Calculated properties

Zr4NbN5 (R-3m), neutral Zr vacancy (site 2 of 2), 30-atom cell, from the pure elements
functional: WC
remark: doubtful: it includes the strain energy of another functional's geometry
formation enthalpy: 3.8 eV

MgPtAl5 (P4/mmm), neutral Mg-on-Pt antisite, 28-atom cell, from the pure elements
functional: DFT (PBEsol)
formation enthalpy: 4.3 eV